Simulation summary

Compound, Symmetry, Case, Theory, Remark, E_f [eV/atom]
Zr3VSe8, "R-3m, #166", "nanosheet, 1 layer", HSE06+D3(BJ), doubtful: it includes the strain energy of another functional's geometry, -1.1
Pt4Te3Se5, "Pm, #6", -, PET-OMAD-S (machine-learned potential), -, -0.3
stannite CZGSe, -, -, PET-MAD-S 1.6 (machine-learned potential), -, -0.4
CeFe2P2, "I4/mmm, #139", -, MACE-MPA-0 (machine-learned potential), -, -1.0
CoPt3Ni2, "Cmmm, #65", -, GAM, doubtful: it includes the strain energy of another functional's geometry, -0.1
HfZrCS, "R3m, #160", -, PBEsol, -, -1.5
ZnPb2SnSe2S2, "P2_1/m, #11", -, PBEsol, -, -0.5
ZrRu2Si2, "I4/mmm, #139", -, r²SCAN+SOC, -, -0.8
In2Ga2SSe3, "Pm, #6", "nanosheet, 1 layer", r²SCAN, doubtful: it includes the strain energy of another functional's geometry, -0.7
Ti4Mo2CoNi, I4/mmm, -, MS-PBEl, -, -0.3
TiRuPtAl, "P4mm, #99", -, PET-OMat-S (machine-learned potential), -, -0.9
Ti4InGeC2, "P-6m2, #187", -, PBEsol, -, -0.8
Pb3TeSeBr2, "P-1, #2", -, PET-MAD-S 1.6 (machine-learned potential), -, -0.8
Ti4NbMo3Fe4, "P2/m, #10", -, MACE-MPA-0 (machine-learned potential), -, 0.0
VFeSb, "P6_3/mmc, #194", -, r²SCAN+rVV10, doubtful: it includes the strain energy of another functional's geometry, 0.2
ScHfTe4, "P2/m, #10", "nanosheet, 1 layer", r²SCAN+D3(BJ), -, -0.9